First-principles data

Within r²SCAN, LiPd2Au5 in I4/mmm is found to have an imaginary part of the dielectric constant due to interband transitions at 0.5 eV of 38, an imaginary part of the dielectric constant due to interband transitions at 0.75 eV of 28, an imaginary part of the dielectric constant due to interband transitions at 1 eV of 19, an imaginary part of the dielectric constant due to interband transitions at 1.25 eV of 18, an imaginary part of the dielectric constant due to interband transitions at 1.5 eV of 21 and an imaginary part of the dielectric constant due to interband transitions at 2 eV of 14.
Bi2InRhO6 in P21/c was studied in r²SCAN, where its distance between the nearest rhodium and oxygen atoms equals 2.05 Å, its distance between the nearest indium and oxygen atoms equals 2.17 Å and its distance between the nearest bismuth and oxygen atoms equals 2.31 Å.
Within HSE, CaMo2O4 in Cm is found to have a computed minimum direct energy gap of 2.53 eV.
L10 PtZn in P4/mmm was studied in r²SCAN, where its colour parameter L* equals 80, its color coordinate a* equals 0.00, its CIELAB yellow-blue coordinate b* equals 5 and its C*ab equals 5.
Within r²SCAN, BaAl4O7 in Pnma is found to have an elastic stiffness constant C44 of 27.7 GPa, an elastic stiffness constant C55 of 45.7 GPa and an elastic stiffness constant C66 of 28.1 GPa.
ScHfFeRu in F-43m was studied in r²SCAN, where its distance between the nearest hafnium and iron atoms equals 2.75 Å, its distance between the nearest scandium and iron atoms equals 2.75 Å and its distance between the nearest scandium and ruthenium atoms equals 2.75 Å.
LuSnSbO6 in P312 was studied in r2SCAN + SOC, where its band gap Eg including spin-orbit coupling (r2SCAN) equals 3.57 eV.
MgAu2Sn in Cmcm was studied in r²SCAN, where its bare Drude plasma energy equals 6.94 eV, its lowest bare plasma energy over all polarisations equals 6.39 eV, its energy of the lowest-lying plasmon equals 10.63 eV, its −ε1/ε2 at 633 nm equals 1.5, its solar absorptance αs (opaque) equals 18 % and its T_lum (film thickness 10 nm) equals 20 %.
Within r²SCAN, Ta2RhAu in P4mm is found to have an imaginary part of the dielectric constant due to interband transitions at 3 eV of 23 and an imaginary part of the dielectric constant due to interband transitions at 5 eV of 11.
GeP in P-3m1 was studied in r2SCAN+rVV10, where its reflectance trough wavelength equals 510 nm and its dip reflectance equals 51 %.
Ca2CdTeO6 in P21/c was studied in r²SCAN, where its modulus of rigidity (G) equals 57.6 GPa, its Young's modulus of elasticity equals 151 GPa, its Poisson's ratio equals 0.31, its density equals 5.40 g/cm^3, its bulk modulus of elasticity equals 133 GPa and its universal elastic anisotropy (AU) equals 0.22.
Within r²SCAN, Cu2GeTeS2 in Imm2 is found to have an unsigned quadrupole coupling constant (QCC) of S of 22.1 MHz and a S NQR frequency ν_NQR (highest line) of 11.1 MHz.